PW6B95-D3(BJ)//ωB97X-D3(BJ) gives the exchange reaction BH(CH3)2(g) + SiH4(g) → BH2CH3(g) + SiH3CH3(g) (remark: not checked against measurements) a 298 K reaction enthalpy of 15.2 kJ/mol. rev-vdW-DF2 gives *RuCl2(CO)3 + *AlCl2 → *RuCl(CO)3 + *AlCl3 on the mixed Al/Ru-terminated RuAl(110) surface (remark: this method missed its lab check; the saddle has no imaginary mode on a rigid slab) a reaction barrier referenced to the separately adsorbed reactants of 0.30 eV. r²SCAN predicts that an O atom (bonded to 2 In and 2 Zn at 1.96 to 2.35 Å) in amorphous In-Zn-O with In:Zn = 2:1 (defect-free, melt-quenched sample 5) (remark: such values missed their lab check; a learned potential made the glass) has a ¹⁷O quadrupole coupling C_Q (eQV_zz/h) of -2.65 MHz and an electric field gradient asymmetry parameter of 0.16. PBEsol ΔSCF on r²SCAN geometries gives the As–Al complex (As_{Si}–Al_{Si}) in 4H-SiC (P63mc, hexagonal) (4H polytype, charge 0, on the Si site with 4 C at 1.89 to 1.90 Å and the Si site with 4 C at 1.88 to 1.89 Å, atom: Al with 4 C at 1.97 to 1.99 Å, part of the defect) (remark: such values missed their lab check, which had only other elements) an Al 2p XPS chemical shift vs. Al on the Si site (q = -1) of 0.41 eV. harmonic transition-state theory on r²SCAN+rVV10//rev-vdW-DF2 predicts that CF3C(O)CO(a) → CF3CO(a) + CO(a) on the iridium (100) surface (remark: the same calculation in rev-vdW-DF2 missed its lab check on barriers) has a log10 of the forward rate constant in s⁻¹ at 200 °C of 11.6, a log10 of the forward rate constant in s⁻¹ at 300 °C of 11.9, a log10 of the forward rate constant in s⁻¹ at 400 °C of 12.2 and a log10 of the site-normalized backward rate constant in s⁻¹ at unit coverages, 300 °C of -4.2. r²SCAN predicts that substitutional P on a Si site at the C54 TiSi2(001)/bcc Ta(110) coincidence interface (interface of 6:15 surface cells with one solute atom in each 1.18 nm², lattices rotated 10.7° relative to each other, Ta strain components 1.6% and 0.2%, shortest cell edge a and longest c) (remark: not checked against measurements; an idealized interface, with no sites tried inside the Ta) has a minimum segregation energy over all sites, relative to a substitutional site in bulk TiSi2 (negative if bound) of -0.32 eV. r²SCAN+rVV10 gives the reaction O-H* + Fe(iPr-amd)2 → O-Fe(iPr-amd)* + HiPr-amd (first ligand exchange; iPr-amd = N,N'-diisopropylacetamidinato) on hydroxylated α-Al2O3(0001) with 15.3 bridging OH/nm² (in-plane supercell area 1.37 nm²) (remark: not checked against measurements) an energy of adsorption before reaction, with negative values for bound states of -1.29 eV, an energy change on going from the separated reactants to the separated products of -0.43 eV, a best-site reaction energy including product desorption, from separated reactants to separated products (best of the sites found) of -0.70 eV, a reaction energy ΔE, separated reactants → adsorbed products (before desorption) of -1.37 eV and an energy required to desorb the gaseous product of 0.95 eV. RPBE//rev-vdW-DF2 predicts that Rh(CH2CHCH2)(CO)2* dissociation to Rh(CH2CHCH)(CO)2* + H* on NH/Rh(111) with 6.0 NH species/nm² (slab cell with a surface area of 1.01 nm²) (remark: the layer rearranges into a higher form than its reference, and a lower one may exist) has a transition-state energy relative to the adsorbed reactant of 1.20 eV, a transition-state level on the energy profile, with the gas-phase reactant as zero of 0.75 eV and a TS energy shift, covered minus clean surface, gas-referenced of 1.17 eV. r²SCAN on HSE06 geometries gives the Sc–As complex (Sc_{Ga}–As_{N}) in wurtzite GaN (P63mc, hexagonal) (charge state +2, S = 1, approximately Cs symmetry) a summed spin population Σρ(As) of 0.69 electrons, a summed spin population Σρ(Ga) of 0.17 electrons, a summed spin population Σρ(N) of 1.14 electrons and a summed spin population Σρ(Sc) of 0.00 electrons. r²SCAN+rVV10//rev-vdW-DF2 predicts that SiH3CH3 adsorbed on Si-terminated C54-TiSi2(111) precovered with 3.7 N(CH3)2 per nm² (1.36 nm² cell) (remark: the same calculation in rev-vdW-DF2 missed its lab check on clean surfaces) has an adsorbate binding energy (negative = attractive) of -0.29 eV. r²SCAN+rVV10 on rev-vdW-DF2 geometries gives an ordered monolayer of the phosphonic acid C11H26NO3P (R-PO(OH)2 → RPO3H* + H*, R = 11-aminoundecyl, H* on a surface anion) on uncoated wurtzite-phase ZnO (10-10) (2.39 molecules/nm², 2 per cell) (remark: this kind of calculation missed its lab check; such changes were mostly too negative; protons moved, so the layer isn't quite the equation's product) a work function shift relative to the uncoated surface, from the vacuum potential step in the absence of band bending of -0.01 eV. transition-state theory with Eckart tunneling on ωB97M-V//ωB97X-D3(BJ) gives the gas-phase protolysis NbH3Cp2 + CH3OH → NbH3(CH3O)Cp + CpH (remark: this method missed its lab check on rates) a log10 of the per-collision reaction probability at 100 °C in the high-pressure limit of -25.4, a log10 of the per-collision reaction probability at 200 °C in the high-pressure limit of -21.0, a log10 of the per-collision reaction probability at 300 °C in the high-pressure limit of -18.2 and a log10 of the per-collision reaction probability at 400 °C in the high-pressure limit of -16.1. PBE0-D3(BJ)/SMD//B3LYP-D4 gives the aqueous cleavage of the Si-Si bond of SiF-Si at a corner of a ten-atom cage cut from silicon and capped with H, as on a (111) face (a cluster model of silicon) by water (helped by H3PO4) (3 additional explicit waters, etchant concentration 1 mol/L, associative mechanism, alternative to the lowest-energy path located) (remark: this method missed its lab check; rough, as a constrained structure stands in for a saddle) a ΔG‡(25 °C, largest rise from reactants or any earlier minimum) of 109.7 kJ/mol. optB86b-vdW on r²SCAN geometries predicts that vacancy-mediated In diffusion in NbSi2 (P6222, hexagonal) (on the Si sublattice, in a pair with one Si vacancy) (remark: the same calculation in r2SCAN missed its lab check) has an Ea for diffusion at constant cv of 0.64 eV. r²SCAN+rVV10 predicts that a C atom (bonded to 3 H and C; one of 12 alike) of intact adsorbed Hf(OtBu)4 on Ru(0001) with one hcp-bound O atom per four top-layer Ru atoms (2×2 periodicity) (adsorbate coverage of 0.57 per nm²) (remark: a bond of the surface opens) has a C-H bond distance of 1.09 Å, a d(C–C) of 1.53 Å and a perpendicular height above the outermost heavy atom of the adsorbate-free substrate of 4.6 Å. r²SCAN+rVV10 gives an N atom (bonded to 2 C and Hf; one of 3 alike) of intact adsorbed Hf(NEtMe)4 on hydroxylated (-111) surface of monoclinic HfO2 (2.3 terminal OH/nm², 2.3 bridging OH/nm², 2.3 H2O/nm²) (adsorbate coverage of 0.76 per nm²) (remark: at best metastable, as a reacted form is lower; a bond of the surface opens) a minimum N–C bond length of 1.45 Å, a N-C bond length (max) of 1.46 Å, a N-Hf bond distance of 2.06 Å and a perpendicular height above the outermost heavy atom of the adsorbate-free substrate of 2.3 Å.